We ran r²SCAN+rVV10 on benzaldehyde adsorbed on pristine Mo(110) (in-plane cell area 1.12 nm²) and found that its adsorption energy for molecular (undissociated) adsorption, negative if favorable is -4.69 eV.
When tricarbonyl(2,3-dimethylbutadiene)ruthenium adsorbed on a full inhibitor layer of acetic acid (bound by AcOH + OH* → C2H3O2* + H2O; 3.4 per nm²) on amorphous SiO₂ surface with an OH density of 4.1 nm⁻² (in-plane cell area 1.45 nm²) is calculated with rev-vdW-DF2//r²SCAN+rVV10 (remark: not checked against measurements; one patch of a glass that a learned potential made; the slab has a lower form), the adsorption energy for molecular (undissociated) adsorption, negative if favorable is -0.64 eV.
We ran rev-vdW-DF2//r²SCAN+rVV10 on MoO2Br2 adsorbed on a full inhibitor layer of butanethiol (bound by BuSH → C4H9S* + ½ H2; 5.6 per nm²), less one molecule per cell, on clean TiN(100) (in-plane cell area 1.78 nm²) (remark: not checked against measurements; it binds more strongly between the inhibitors; its electronic state is in doubt; the reference layer relaxed to a lower form) and found that its adsorption energy for molecular (undissociated) adsorption, negative if favorable is -0.40 eV.
When MoO2Cl2 adsorbed on a full inhibitor layer of (dimethylamino)trimethylsilane (bound by SiMe3(NMe2) + H* → SiC3H9* + C2H7N; 3.0 per nm²) on hydroxylated monoclinic ZrO2(-111), with 4.5 bridging OH per nm² (1.33 nm² cell) is calculated with ωB97M-V//r²SCAN+rVV10 (remark: not checked against measurements), the adsorption energy for molecular (undissociated) adsorption, negative if favorable is -0.31 eV.
When tetrakis(ethylmethylamido)hafnium adsorbed on a full inhibitor layer of butanal (bound by butanal → C4H8O*; 0.9 per nm²) on NH₂/NH-terminated amorphous Si₃N₄ (4.3 NH₂/nm², 4.3 NH/nm²) (in-plane cell area 1.16 nm²) is calculated with HSE06-D3(BJ)//r²SCAN+rVV10 (remark: not checked against measurements; crowded by its periodic images; one patch of a glass that a learned potential made; the slab has a lower form), the adsorption energy for molecular (undissociated) adsorption, negative if favorable is -1.42 eV.
We ran r²SCAN+rVV10 on MoCl5 adsorbed on a full inhibitor layer of acetylacetone (enol) (bound by Hacac → C5H7O2* + ½ H2; 2.7 per nm²) on pristine Co(0001) (in-plane cell area 1.47 nm²) (remark: not checked against measurements; the adsorbed precursor is ionized, so this holds only at about one per cell; the inhibitors move aside, over an unknown barrier) and found that its adsorption energy for molecular (undissociated) adsorption, negative if favorable is -2.09 eV.
When H2 adsorbed on pristine Ru(0001) (in-plane cell area 1.01 nm²) is calculated with r²SCAN+rVV10 (remark: the adsorbed molecule has a nearly broken bond), the adsorption energy for molecular (undissociated) adsorption, negative if favorable is -0.68 eV.
When bis(tert-butylimido)bis(dimethylamido)molybdenum adsorbed on a full inhibitor layer of aniline (bound by aniline + OH* → C6H6N* + H2O; 4.5 per nm²) on amorphous Al2O3 with 7.2 OH per nm² (1.11 nm² cell) is calculated with r²SCAN+rVV10 (remark: not checked against measurements; crowded by its periodic images; one patch of a glass that a learned potential made; the slab has a lower form), the adsorption energy for molecular (undissociated) adsorption, negative if favorable is -0.81 eV.